Calculated properties

Compound & Symmetry & System & Method & Remark & Work function [eV] & experimental value \\
\hline
TaAsBr & R3m & 2D sheet, 4 layers thick & PBE+D3(BJ) & doubtful & 3.9 & - \\
(110)-oriented RuNiSi$_{2}$ surface & P4/mmm & film 4.1 angstroms in thickness & RPBE & - & 4.7 & - \\
FeSi & - & (001)-oriented film, about 9 Å thick, with ruthenium in place of the outermost iron & r2SCAN+rVV10 & doubtful & 4.4 & - \\
(001)-oriented orthorhombic PtSi surface & Pnma & film 9.0 angstroms in thickness & optB88-vdW & - & 5.0 & PtSi (Pnma): work function = 4.97 eV \\
HfTiC2 & R-3m & (11-20) surface, 9.6 Å film & DFT-PBE & - & 3.6 & - \\
(111)-oriented LuIn$_{3}$ surface & Pm$\bar{3}$m & film 5.2 angstroms in thickness & DFT-PBEsol & - & 3.7 & - \\
(10$\bar{1}$0)-oriented ZrN surface & P6$_{3}$/mmc & film 11.1 angstroms in thickness & DFT-r2SCAN & - & 3.6 & ZrN (Fm-3m): work function = 3.9 eV \\
(10$\bar{1}$0)-oriented anti-CdI2-type Ta$_{2}$C surface & - & film 5.4 angstroms in thickness & DFT-PBE & - & 3.7 & - \\
gray As & - & 2D sheet, 2 layers thick & PBEsol+D3(BJ) & doubtful & 4.1 & As (R-3m): work function = 4.79 eV (photoelectric) \\
(11$\bar{2}$0)-oriented TaNbN$_{2}$ surface & P$\bar{6}$m2 & film 5.9 angstroms in thickness & DFT-PBE & - & 3.8 & - \\
AuCuSnBi & P3m1 & (11-20) surface, 6.7 Å film & DFT-PBE & - & 4.4 & - \\
(001)-oriented FeB-type TiSi surface & - & film 7.4 angstroms in thickness & DFT-PBE & - & 4.1 & - \\